| Formula | Symmetry | System | Functional | Result |
|---|---|---|---|---|
| beta-yttrium disilicate | C2/m | - | DFT-HSE06 | formation energy -3.38 eV atom⁻¹ |
| tetragonal NbSiTe | P4/nmm | - | r2SCAN+rVV10 | formation energy -0.56 eV atom⁻¹ |
| Cu6GeSi | Fm-3m | - | DFT-r2SCAN | volume per atom 12.0 Å³ per atom |
| monoclinic Fe₂PtO₅ | C2/c | - | r2SCAN+U | net magnetic moment μ 0.00 μB/atom |
| orthorhombic copper germanium selenide(011) slab | Pnma | - | DFT-r2SCAN | surface energy 0.29 J m⁻² |
| rhombohedral SrThN₂ | R3̄m | - | r2SCANh | calculated electronic band gap 1.84 eV |
| orthorhombic ZnSbAsO₄ | Pbam | - | Meep, on r2SCAN+rVV10 with the gap of HSE06 | wire-grid extinction ratio (ER) at λ = 193 nm 31.9 dB; optical transmission through the wire-grid polarizer (WGP) at 193 nm 31 % |
| monoclinic CrRh₃O₆ | Pc | - | DFT-HSE06 | calculated direct band gap 2.73 eV |
| monoclinic Sc₄SiTe₃ | P2/c | - | linear response in r2SCAN | λ_e-ph 0.21 |
| orthorhombic Ge₂SeS | Pmc2₁ | temperature: 900, bands: hse06, carriers: electrons, doping: 19 | AMSET without the carriers' screening of phonons (r2SCAN's bands fitted to HSE06's, with spin-orbit coupling) | n-type Seebeck coefficient S (10¹⁹ cm⁻³, 900 K, AMSET) -498 μV K⁻¹; peak n-type thermoelectric power factor S²σ at 900 K from AMSET 30.6 μW/(cm K²); AMSET-calculated best-axis power factor (PF) at 900 K, maximized over electron concentration 37.0 μW/(cm K²); n-type power factor anisotropy at 900 K (AMSET, best-axis peak over worst-axis value at the same doping) 1.7; maximum n-type thermoelectric figure of merit at 900 K for an assumed κ_L 1.30 |
| Pb5TeS4 | I4/m | - | DFT-HSE06 | calculated electronic band gap 0.81 eV |
| Ba2C6F3 | P-3m1 | - | r2SCAN, from the optical spectrum | intraband plasma frequency 3.80 eV |